Formula & Space group & Case & Method & Result \\
\hline
tetragonal Ti$_{5}$SiSb$_{2}$ & I4/mcm & - & r²SCAN & G 73 GPa; Young's modulus 184 GPa \\
triclinic CaAl$_{2}$SiS$_{6}$ & P1 & - & r²SCAN & G 13 GPa; Young's modulus 33 GPa \\
ZrNbCuSi2As2 & P4/nmm & (001) surface & r²SCAN & work function φ 5.14 eV \\
orthorhombic TlCuZrS$_{3}$ & Cmcm & temperature: 300 & Boltzmann equation in r2SCAN & isotropic average of the lattice thermal conductivity tensor at 300 K (Boltzmann transport, r2SCAN meta-GGA) 1.67 W/m·K; r2SCAN BTE phonon thermal conductivity κ$_{ph}$ in the direction of poorest heat conduction at 300 K 0.47 W/m·K; κ$_{ph}$ anisotropy ratio (max/min, 300 K, r2SCAN-BTE) 5.47; mean relative phonon linewidth at 300 K (BTE, r2SCAN) 5.10 %; fractional contribution of intermode tunnelling to κ$_{ph}$ at T = 300 K from the phonon Boltzmann equation in r2SCAN 11.00 % \\
tetragonal HfPd$_{2}$Ag$_{3}$ & P4/mmm & - & GGA-PBEsol & bulk modulus B$_{0}$ 150 GPa \\
tetragonal YBi$_{2}$O$_{4}$Cl & P4/mmm & - & r²SCAN & r2SCAN electronic dielectric constant 5.13 \\
hexagonal Ge$_{2}$NbN$_{4}$ & P6$_{3}$/mmc & - & r²SCAN & volume per atom 11.8 Å³ per atom \\
rhombohedral Zn$_{3}$InAlO$_{6}$ & R3m & - & r²SCAN & volume per atom 11.4 Å³ per atom \\